Relaxed structures from a DFT study of these cases:
- H2O adsorbed on a full inhibitor layer of trimethoxy(propyl)silane (bound by Si(nPr)(OMe)3 + H* → SiC5H13O2* + CH4O; 2.0 per nm²) on amorphous WO3 with 4.1 OH per nm² (a model of tungsten's native oxide)
- the reaction C5H13O2Si* + H2O → C5H14O3Si + H* at a full inhibitor layer of trimethoxy(propyl)silane (bound by Si(nPr)(OMe)3 + H* → SiC5H13O2* + CH4O; 2.0 per nm²) on amorphous WO3 with 4.1 OH per nm² (a model of tungsten's native oxide)
- the reaction C5H13O3Si* + H2O → C5H14O3Si + OH* at a full inhibitor layer of trimethoxy(propyl)silane (bound by Si(nPr)(OMe)3 + H* → SiC5H13O2* + CH4O; 2.0 per nm²) on amorphous WO3 with 4.1 OH per nm² (a model of tungsten's native oxide)

They can include metastable forms and reference structures, such as a clean host or a free molecule. Learned potentials proposed many of the starting structures, and made any amorphous part.

A slab (C15H44O82Si3W24), relaxed in r2SCAN+rVV10 with the first 41 atoms held:
168
Lattice="13 0 0 -6.5 11.2583 0 0 0 32.5" pbc="T T F"
O 9.265 6.312 6
O 4.03 7.802 6.834
O 5.083 1.396 6.901
O 6.802 7.093 6.996
W 8.525 6.497 7.505
O 9.619 2.319 7.848
W 5.19 7.299 7.954
O -4.59 11.031 8.09
O 8.461 4.839 8.161
O -3.351 7.589 8.39
W 5.209 1.922 8.495
O -0.436 8.037 8.541
O 4.078 3.421 8.591
O 6.772 2.964 8.651
O 0 2.267 8.779
O 4.562 5.848 8.786
O 1.914 5.646 9.039
W 8.707 3.062 9.056
O 5.324 8.605 9.173
O 6.236 0.538 9.312
O -2.498 9.727 9.434
O 3.776 1.086 9.534
O 7.17 6.813 9.628
W -1.751 8.041 9.59
W 3.143 4.679 9.686
W -3.952 10.958 9.659
O -5.116 9.355 10.006
O -2.032 6.262 10.066
O 8.383 1.628 10.191
O 9.856 3.882 10.182
O 2.038 3.284 10.321
W 0.402 2.379 10.408
O 1.269 0.734 10.642
W 6.707 8.163 10.662
O -0.513 4.042 10.75
W 7.045 0.512 11.014
O 11.819 1.503 11.228
O 2.555 7.682 11.188
O 1.342 10.29 11.179
O 3.686 5.254 11.291
O -0.996 8.367 11.286
O 5.66 9.827 11.293
W -1.932 4.944 11.44
O 5.266 7.308 11.619
O -3.478 10.32 11.737
O 5.375 0.173 11.754
O 9.247 5.724 11.979
O 7.744 7.896 12.213
W 5.103 11.235 12.191
O -0.992 6.099 12.424
W 3.585 7.049 12.378
O 7.292 1.601 12.573
O 3.171 1.552 12.699
O 0.585 2.696 12.731
O 3.445 11.016 12.724
O 10.592 3.728 12.783
W 3.875 0.028 12.949
W -0.653 8.187 13.167
W 8.796 6.798 13.339
O -2.692 7.718 13.297
O 1.051 8.817 13.314
O 2.233 6.168 13.516
O 3.635 8.505 13.541
O 6.123 11.239 13.616
O -1.333 9.692 13.737
O 4.563 5.842 13.928
O 7.217 5.882 13.945
O 5.29 0.941 14.222
O 2.598 3.613 14.22
O 6.171 3.483 14.322
W 6.82 1.81 14.408
W 0.768 3.207 14.395
W 2.471 9.82 14.41
O 7.965 0.042 14.536
O 9.686 5.43 14.538
O -3.729 10.661 14.47
O 8.701 2.813 14.606
O -0.739 4.216 14.616
W 10.237 3.691 14.692
O -0.498 7.173 14.728
O 11.094 1.868 14.765
H -0.733 6.227 14.767
W 3.06 5.308 14.985
O 8.379 7.999 14.992
W 6.163 5.253 15.322
O 4.051 10.544 15.288
O 0.591 1.756 15.412
W 11.924 0.481 15.639
W -4.517 9.624 15.736
O 1.96 8.963 15.812
O 1.358 4.588 15.897
O 4.458 4.574 15.974
O 6.885 10.513 15.997
H 3.661 1.893 16.071
O 5.874 6.925 16.137
H 2.418 7.56 16.116
O 2.846 6.659 16.213
O 6.837 1.688 16.278
H 0.663 5.085 16.393
O 10.482 3.833 16.546
O 7.265 4.66 16.482
H -0.663 10.013 16.781
H 8.666 0.95 16.903
O -3.369 9.682 16.999
H 0.21 7.458 17.081
C 3.551 1.961 17.158
O -0.743 5.648 17.206
O 11.645 0.9 17.273
H 2.727 2.644 17.376
H 3.321 0.968 17.557
Si 5.847 7.664 17.593
O 7.29 8.529 17.628
O 4.655 8.757 17.634
O 8.97 0.568 17.734
H 0.863 10.172 17.692
H 9.884 0.87 17.825
Si 6.159 1.72 17.809
O 4.723 2.485 17.761
H 0.297 2.697 17.835
Si -1.921 4.663 17.839
C -0.481 6.95 17.75
H -1.403 7.532 17.797
C -0.224 10.213 17.764
H -3.558 6.456 18.112
O 5.839 0.202 18.268
H 4.635 4.799 18.332
H 2.823 8.144 18.392
H 8.187 2.851 18.471
H -0.573 9.45 18.459
H 3.193 9.872 18.514
H 6.853 10.383 18.483
C 3.611 8.872 18.598
C 9.752 5.595 18.719
H -0.039 6.871 18.747
C 7.361 9.453 18.744
C 0.094 3.142 18.811
H 8.873 4.942 18.762
O -1.237 3.64 18.895
H 3.651 6.122 18.908
C 7.229 2.682 18.969
H 0.816 3.943 18.997
H 6.712 5.893 19.001
C 5.793 6.489 19.022
H -4.589 9.638 18.955
H 6.772 3.666 19.107
C 4.57 5.563 19.108
H 0.211 2.372 19.572
H 3.987 8.709 19.613
H 6.884 9.02 19.625
H 5.859 7.087 19.941
C -2.854 6.033 20.138
H -1.973 6.682 20.102
H 7.837 0.991 20.151
C 7.47 2.006 20.321
H -4.276 7.655 20.309
H 3.628 4.18 20.493
C 4.461 4.886 20.469
H 9.433 2.85 20.654
H 5.37 4.326 20.703
H -2.556 5.153 20.712
H 6.522 1.903 20.86
C 9.024 6.763 20.862
H 8.144 6.125 20.962
C 8.472 2.776 21.171
H 4.309 5.619 21.266
H 8.123 3.794 21.366
H -3.669 7.073 21.863
H 8.644 2.293 22.135

A slab (C15H42O81Si3W24), relaxed in r2SCAN+rVV10 with the first 41 atoms held:
165
Lattice="13 0 0 -6.5 11.2583 0 0 0 32.5" pbc="T T F"
O 9.265 6.312 6
O 4.03 7.802 6.834
O 5.083 1.396 6.901
O 6.802 7.093 6.996
W 8.525 6.497 7.505
O 9.619 2.319 7.848
W 5.19 7.299 7.954
O -4.59 11.031 8.09
O 8.461 4.839 8.161
O -3.351 7.589 8.39
W 5.209 1.922 8.495
O -0.436 8.037 8.541
O 4.078 3.421 8.591
O 6.772 2.964 8.651
O 0 2.267 8.779
O 4.562 5.848 8.786
O 1.914 5.646 9.039
W 8.707 3.062 9.056
O 5.324 8.605 9.173
O 6.236 0.538 9.312
O -2.498 9.727 9.434
O 3.776 1.086 9.534
O 7.17 6.813 9.628
W -1.751 8.041 9.59
W 3.143 4.679 9.686
W -3.952 10.958 9.659
O -5.116 9.355 10.006
O -2.032 6.262 10.066
O 8.383 1.628 10.191
O 9.856 3.882 10.182
O 2.038 3.284 10.321
W 0.402 2.379 10.408
O 1.269 0.734 10.642
W 6.707 8.163 10.662
O -0.513 4.042 10.75
W 7.045 0.512 11.014
O 11.819 1.503 11.228
O 2.555 7.682 11.188
O 1.342 10.29 11.179
O 3.686 5.254 11.291
O -0.996 8.367 11.286
O 5.673 9.829 11.305
W -1.93 4.95 11.439
O 5.26 7.307 11.619
O 5.383 0.175 11.76
O -3.478 10.34 11.758
O 9.24 5.733 11.989
O 7.734 7.895 12.212
W 5.103 11.235 12.199
O -1.003 6.108 12.432
W 3.581 7.041 12.377
O 7.3 1.627 12.549
O 3.208 1.598 12.638
O 3.441 11 12.713
O 0.578 2.656 12.753
O 10.599 3.744 12.784
W 3.881 0.073 12.947
W -0.677 8.194 13.175
W 8.787 6.805 13.348
O -2.709 7.739 13.303
O 1.037 8.798 13.298
O 2.227 6.127 13.499
O 3.623 8.484 13.55
O 6.09 11.238 13.646
O -1.341 9.71 13.736
O 4.555 5.813 13.934
O 7.216 5.914 13.994
O 5.298 0.974 14.23
O 2.585 3.563 14.23
O 6.175 3.511 14.286
W 6.837 1.844 14.376
W 0.755 3.165 14.419
W 2.435 9.806 14.393
O 7.926 0.018 14.477
O 9.697 5.466 14.545
O -3.737 10.775 14.494
O 8.709 2.862 14.556
O -0.726 4.215 14.612
W 10.247 3.719 14.69
O 11.066 1.889 14.789
H -0.729 6.258 14.814
O -0.521 7.207 14.754
W 3.043 5.27 14.971
O -4.66 8.076 14.969
W 6.132 5.248 15.337
O 3.992 10.556 15.289
O 0.547 1.726 15.455
W 11.847 0.489 15.681
W -4.579 9.706 15.694
O 1.935 8.953 15.803
O 1.362 4.537 15.917
O 4.437 4.522 15.979
O 6.791 10.471 16.046
H 2.437 7.555 16.093
O 6.967 1.739 16.218
O 2.824 6.633 16.177
O 5.798 6.897 16.168
H 0.654 5.033 16.398
O 10.499 3.902 16.541
O 7.212 4.622 16.502
H -1.113 10.752 16.503
H 4.3 1.913 16.734
H -0.164 9.3 16.831
O -3.542 9.721 17.048
O -0.678 5.649 17.228
O 11.519 0.892 17.303
C -0.588 10.194 17.285
H 0.672 7.173 17.467
O 4.502 8.723 17.541
H 8.73 5.737 17.647
Si 5.688 7.626 17.629
Si 6.93 1.327 17.819
C 4.258 1.847 17.826
Si -2.044 4.877 17.788
H -3.143 7.05 17.833
O 7.157 8.388 17.776
O 0.466 10.956 17.874
H -1.313 9.911 18.05
H 3.795 0.897 18.109
C -0.087 6.663 18.056
H 3.643 2.67 18.191
H 0.053 3.108 18.19
H 3.877 5.201 18.172
C -3.399 6.057 18.227
H 9.284 1.576 18.309
H 2.706 9.412 18.251
O 5.551 1.967 18.409
H -0.837 7.39 18.37
C 3.742 9.323 18.582
H 6.94 10.267 18.645
H 8.41 3.046 18.689
C 8.366 1.954 18.776
H 4.127 10.326 18.785
H 6.249 5.627 18.858
H 0.377 6.214 18.938
C 7.3 9.266 18.902
C 5.474 6.392 19
O -1.629 3.994 19.084
C 4.103 5.712 19.11
C -0.443 3.207 19.161
H 3.319 6.466 19.235
H -4.645 9.314 19.164
H -0.706 2.21 19.51
H 3.779 8.731 19.502
C 9.224 6.164 19.711
H 8.293 6.734 19.787
H 6.735 8.898 19.764
H 0.248 3.67 19.87
H 5.717 6.872 19.957
H 4.794 3.92 20.109
H 9.006 5.169 20.11
H -2.484 7.836 20.196
H 8.106 0.453 20.311
C 8.309 1.527 20.251
H 3.072 4.24 20.336
C 4.055 4.711 20.258
H 10.431 1.283 20.575
H -1.784 6.256 20.569
C -2.711 6.833 20.568
H 7.461 2.022 20.735
H 9.844 2.899 20.944
C 9.593 1.838 21.007
H 4.268 5.197 21.214
H -3.04 6.93 21.604
H 9.514 1.562 22.061

A slab (C10H30O79Si2W24), relaxed in r2SCAN+rVV10 with the first 41 atoms held:
145
Lattice="13 0 0 -6.5 11.2583 0 0 0 32.5" pbc="T T F"
O 9.265 6.312 6
O 4.03 7.802 6.834
O 5.083 1.396 6.901
O 6.802 7.093 6.996
W 8.525 6.497 7.505
O 9.619 2.319 7.848
W 5.19 7.299 7.954
O -4.59 11.031 8.09
O 8.461 4.839 8.161
O -3.351 7.589 8.39
W 5.209 1.922 8.495
O -0.436 8.037 8.541
O 4.078 3.421 8.591
O 6.772 2.964 8.651
O 0 2.267 8.779
O 4.562 5.848 8.786
O 1.914 5.646 9.039
W 8.707 3.062 9.056
O 5.324 8.605 9.173
O 6.236 0.538 9.312
O -2.498 9.727 9.434
O 3.776 1.086 9.534
O 7.17 6.813 9.628
W -1.751 8.041 9.59
W 3.143 4.679 9.686
W -3.952 10.958 9.659
O -5.116 9.355 10.006
O -2.032 6.262 10.066
O 8.383 1.628 10.191
O 9.856 3.882 10.182
O 2.038 3.284 10.321
W 0.402 2.379 10.408
O 1.269 0.734 10.642
W 6.707 8.163 10.662
O -0.513 4.042 10.75
W 7.045 0.512 11.014
O 11.819 1.503 11.228
O 2.555 7.682 11.188
O 1.342 10.29 11.179
O 3.686 5.254 11.291
O -0.996 8.367 11.286
O 5.697 9.821 11.363
W -1.936 4.937 11.461
O 5.266 7.283 11.612
O 5.361 0.211 11.746
O -3.491 10.372 11.743
O 9.241 5.745 11.974
O 7.726 7.893 12.213
W 5.105 11.245 12.221
O -0.997 6.108 12.445
W 3.587 7.029 12.358
O 7.281 1.596 12.563
O 3.187 1.613 12.739
O 3.45 10.987 12.734
O 10.62 3.754 12.79
O 0.592 2.873 12.905
W 3.874 0.072 12.956
W -0.687 8.163 13.167
W 8.778 6.792 13.349
O -2.713 7.731 13.333
O 1.024 8.658 13.366
O 2.316 6.031 13.457
O 3.625 8.454 13.559
O 12.568 0.087 13.677
O -1.329 9.713 13.661
O 4.606 5.796 13.972
O 7.204 5.865 13.952
O 5.302 0.925 14.264
W 6.845 1.792 14.399
O 8.647 2.844 14.409
O 6.153 3.459 14.371
O 9.67 5.471 14.536
W 2.488 9.767 14.454
O -3.752 10.695 14.46
O 1.428 11.202 14.474
W 0.712 3.287 14.58
O 2.594 3.488 14.74
W 10.165 3.692 14.754
O -0.62 7.169 14.826
O 10.921 1.847 14.945
O -0.935 4.091 14.873
W 3.127 5.303 15.026
H -1.42 6.642 14.982
O 8.333 8.039 14.974
H 0.497 5.849 15.344
O 4.015 10.496 15.323
W 6.198 5.218 15.359
O 1.12 5.098 15.489
O 0.434 1.828 15.566
W -4.561 9.665 15.721
W 11.841 0.492 15.755
O 1.964 8.886 15.836
O 6.843 10.537 16.027
O 4.526 4.561 16.067
O 7.07 1.669 16.236
O 5.916 6.893 16.165
H 2.526 7.527 16.204
O 3.005 6.642 16.26
H -0.754 10.266 16.349
O 7.36 4.645 16.49
O 9.966 3.85 16.603
H 4.478 1.934 16.77
H 9.069 4.113 16.898
O -3.425 9.744 16.991
H -0.063 8.938 17.294
C -0.414 9.966 17.347
O 11.524 0.803 17.395
Si 5.864 7.662 17.605
O 7.32 8.492 17.64
O 4.656 8.734 17.564
Si 7.075 1.15 17.818
C 4.41 1.748 17.846
O 0.665 10.785 17.8
H 3.893 0.8 18.011
H -1.254 10.027 18.038
H 9.388 1.808 18.099
H 4.218 5.198 18.25
H 3.834 2.557 18.297
H 2.859 9.418 18.273
O 5.695 1.729 18.459
C 3.882 9.281 18.627
H -5.834 10.355 18.562
C 8.524 1.77 18.771
H 7.992 3.869 18.756
C 7.476 9.337 18.803
H 6.609 5.752 18.866
H 4.285 10.255 18.91
C 5.79 6.466 19.02
H -4.478 9.322 19.095
C 4.469 5.7 19.186
H 10.427 3.712 19.379
H 3.652 6.403 19.375
H 8.771 1 19.512
C 8.347 3.121 19.471
H 3.877 8.622 19.5
H 6.864 8.969 19.629
H 6.029 6.979 19.959
C 9.636 3.603 20.124
H 5.281 3.901 20.075
H 7.554 3.04 20.22
C 4.54 4.67 20.306
H 3.578 4.174 20.45
H 9.5 4.567 20.62
H 9.983 2.886 20.872
H 4.82 5.137 21.254

A molecule (C5H14O3Si), relaxed in r2SCAN+rVV10:
23
C5H14O3Si
O 0.152 -1.452 -2.351
Si 0.047 -0.618 -0.945
C -1.152 1.82 1.113
C -2.038 0.726 0.533
C -1.591 0.241 -0.853
H -0.121 1.481 1.236
H -1.123 2.687 0.449
H -1.519 2.152 2.085
H -2.072 -0.125 1.221
H -3.066 1.096 0.468
H -2.327 -0.466 -1.251
H -1.576 1.082 -1.556
C 2.584 0.218 -1.088
O 1.216 0.523 -0.859
H 3.167 1.122 -0.912
H 2.94 -0.566 -0.412
H 2.742 -0.111 -2.119
C 0.677 -1.471 1.556
O 0.275 -1.748 0.225
H 1.22 -2.336 1.939
H 1.331 -0.594 1.606
H -0.192 -1.294 2.195
H 0.424 -2.368 -2.279
